Computed values

Formula  System  Method  Remark  Harmonic frequency ω of the band's lowest-frequency mode [1/cm]  Harmonic wavenumber of the highest mode in the band [1/cm]
α-cristobalite SiO2(101) with 4.9 single silanols per nm²  band of the symmetric C-H stretch of CH3 bonded to N (6 modes per cell) at the reacting site after the step B-O-H* + Hf(NMe2)4 → B-O-Hf(NMe2)3* + HNMe2 (earlier: BCl3 binds at O-H and loses Cl as HCl, then H2O replaces the grafted group's Cl with OH, releasing HCl (twice)), 1.6 nm² cell  r²SCAN+rVV10  such values missed their lab check in r2SCAN+rVV10; the product may have lower forms  2925  2947
Ru(0001) covered by a quarter monolayer of hcp-hollow O in a (2×2) structure  band of the antisymmetric C-H stretch of CH3 bonded to C (2 modes per cell) at the reacting site after the step Pt(MeCp)Me3 → Pt(MeCp)Me2* + Me*, cell area 1.0 nm²  r²SCAN+rVV10  such values missed their lab check in r2SCAN+rVV10; the product may have lower forms  3079  3109